DFT results

At the PBEsol level, the (100) AsCuSiZr surface [P4/nmm] (7.3 Å thick) shows a nearest-neighbor distance averaged over all atoms of 2.481 Å, a slab thickness between the outermost nuclei of 5.988 Å and a smallest interatomic separation of 2.373 Å.

According to PBE, the (100) surface of PtNiSi2 [Pmn21] (8.8 Å film) has a nearest-neighbor distance averaged over all atoms of 2.327 Å, a slab thickness between the outermost nuclei of 6.992 Å and a smallest interatomic separation of 2.236 Å.

According to PBE, the (11-20) As$_{2}$BeGe surface [R3m] (7.7 Å thick) has a nearest-neighbor distance averaged over all atoms of 2.291 Å, a slab thickness between the outermost nuclei of 6.268 Å and a smallest interatomic separation of 2.191 Å.

At the r2SCAN+D3(BJ) level, a sheet of MoNb$_{2}$S$_{10}$W$_{2}$ [Cm] (2 ML) shows a nearest-neighbor distance averaged over all atoms of 2.411 Å, a thickness excluding van der Waals radii of 9.178 Å and a mean interlayer spacing ⟨d⟩ of 6.047 Å.

According to PBE+D3(BJ), a sheet of GaGeTe (gallium germanium telluride) [R-3m] (1-layer) has a nearest-neighbor distance averaged over all atoms of 2.521 Å, a thickness excluding van der Waals radii of 8.261 Å and a unit-cell edge length a of 4.066 Å.

According to PBEsol, the (11-20) surface of wurtzite GaSb [P63mc] (6.5 Å film) has a nearest-neighbor distance averaged over all atoms of 2.634 Å, a slab thickness between the outermost nuclei of 4.792 Å and a smallest interatomic separation of 2.617 Å.

At the PBEsol level, the (010) surface of MgSiP2 [Pna21] (8.1 Å film) shows a nearest-neighbor distance averaged over all atoms of 2.272 Å, a slab thickness between the outermost nuclei of 6.892 Å and a smallest interatomic separation of 2.122 Å.

According to PBEsol, the (100) CaPd$_{2}$Si$_{2}$ surface [I4/mmm] (6.2 Å thick) has a nearest-neighbor distance averaged over all atoms of 2.515 Å, a slab thickness between the outermost nuclei of 4.327 Å and a smallest interatomic separation of 2.336 Å.

According to PBEsol, the (100) ordered Mg$_{0.5}$Cd$_{0.5}$F$_{2}$ surface [Cmmm] (7.0 Å thick) has a nearest-neighbor distance averaged over all atoms of 2.021 Å, a slab thickness between the outermost nuclei of 6.855 Å and a smallest interatomic separation of 1.907 Å.

At the PBE level, the (11-20) w-indium(III) nitride surface (9.0 Å thick) shows a nearest-neighbor distance averaged over all atoms of 2.135 Å, a slab thickness between the outermost nuclei of 7.233 Å and a smallest interatomic separation of 2.078 Å.

According to PBEsol, the (010) CN$_{4}$Si$_{2}$ surface [P2$_{1}$/m] (4.1 Å thick) has a nearest-neighbor distance averaged over all atoms of 1.514 Å, a slab thickness between the outermost nuclei of 3.422 Å and a smallest interatomic separation of 1.261 Å.

According to PBE, the (110) rock-salt titanium mononitride surface (6.0 Å thick) has a nearest-neighbor distance averaged over all atoms of 2.010 Å, a slab thickness between the outermost nuclei of 4.436 Å and a smallest interatomic separation of 1.975 Å.